First-principles data

Formula, Functional, Remark, Result
Nb2O5(100) (C2/c)/CuInSe2(101) (I-42d) interface, r2SCAN+rVV10, -, interfacial work of separation 0.36 J/m²; minimum atom–atom distance between film and substrate 2.21 Å; interfacial dipole shift 0.01 eV
PbTiO3/CaZrO3 on a (001) PbTiO3 substrate, a dielectric-dependent hybrid + SOC, this method failed a lab check: barrier for electrons, conduction band offset E_c(second layer) − E_c(first layer) 2.313 eV